DFT results

- CuSc3Si3 (C2/m): DFT (r2SCAN) imaginary part of the interband dielectric function at 3 eV 13, imaginary part of the interband dielectric function at 5 eV 10
- alpha-bismuth tetratitanate: DFT (r2SCAN) EFG tensor eigenvalue Vzz for Bi -52.6 ×10²¹ V/m², EFG asymmetry parameter η at the Bi site 0.29, absolute value of the nuclear quadrupole coupling constant of bismuth 537 MHz, frequency of the uppermost Bi NQR line 88.8 MHz
- MgTi4Co5 (P4/mmm): DFT (r2SCAN) V/N 13.4 Å^3/atom
- C13H12Br2N4OPb (P-1): r2SCAN+SOC SOC-induced valence-band spin splitting 0.00 meV, valence-band spin-splitting coefficient α 0.00 eV Å, conduction-electron spin splitting 0.00 meV, k-linear conduction-band spin-splitting coefficient 0.00 eV Å
- BaMg2ZnSe4 (Cmcm): r2SCAN+rVV10 electron mass parallel to the a-axis 0.34 m0, electron effective mass me* along the c direction 0.84 m0, electron effective mass me* along the b direction 0.98 m0
- Fe3O8Te (P2): r2SCAN+U b-axis hole effective mass 0.82 m0, hole effective mass mh* at 3° to the [10−1] axis 1.3 m0, hole effective mass mh* at 2° to the [101] axis 9.6 m0
- Au2CaGaSn (P4/nmm): DFT (r2SCAN) absolute value of the nuclear quadrupole coupling constant of gallium 10.4 MHz, frequency of the uppermost Ga NQR line 5.20 MHz, EFG tensor eigenvalue Vzz for Sn -10.5 ×10²¹ V/m², EFG asymmetry parameter η at the Sn site 0.00
- Rh2Sn3Y2 (C2/m): DFT (r2SCAN) K0 108 GPa
- C16H12O5S (P-1): hybrid DFT (HSE06) calculated direct band gap 3.55 eV, calculated E_gap with SO coupling 3.53 eV
- GaIr2Li2SiTi2 (P-4m2): DFT (r2SCAN) EFG asymmetry parameter η at the Si site 0.00
- Br4LiMn (P2/m): r2SCAN+U+rVV10 3d-projected electron count per Mn site in the occupied bands 5.1, occupied Mn 3d band center relative to the Fermi level -3.95 eV, 4p-projected electron count per Br site in the occupied bands 5.5, occupied Br 4p band center relative to the Fermi level -2.00 eV
- B2 RuYb: DFT (r2SCAN) V/N 18.5 Å^3/atom